With PBEsol on r2SCAN geometries, we obtain for vacancy-mediated migration of Ir in Ni2Al3 [P-3m1, No. 164] (on Ni's site, paired with a vacancy of Ni) (remark: not checked against measurements) an Eb(solute–vacancy), with Eb > 0 for attraction of 0.08 eV.

With r2SCAN, we obtain for vacancy-mediated migration of Ti in platinum dialuminide [Fm-3m, No. 225] (on Al's site, paired with a vacancy of Al) (remark: not checked against measurements) an Eb(solute–vacancy), with Eb > 0 for attraction of 0.13 eV.